Computed values

CoPdAg2In (P3m1), +2.4% biaxial strain in the (0001) plane by HSE => volume 19 Å^3/atom
S1 Se3 Sr4 (R-3m, rhombohedral) by HSE => volume 30 Å^3/atom
B2 Ba1 Mg1 S6 Sr1 (Cm, monoclinic) by GGA-PBEsol => volume 21 Å^3/atom
Cs1 K1 Li1 P1 (R3m, rhombohedral) by HSE (remark: doubtful: two programs disagree under PBEsol) => volume 38 Å^3/atom
Mn1 Nb2 V1 (Fm-3m, cubic) by DFT-LDA => volume 14 Å^3/atom
Hf2 Pd1 Te6 (R-3, rhombohedral) by BEEF-vdW => volume 32 Å^3/atom
As1 Ga2 Sb5 Sn2 Zn2 (C2, monoclinic) by r²SCAN+SOC => volume 30 Å^3/atom
Nb1 V2 (Fd-3m, cubic) by GGA-PBEsol => volume 15 Å^3/atom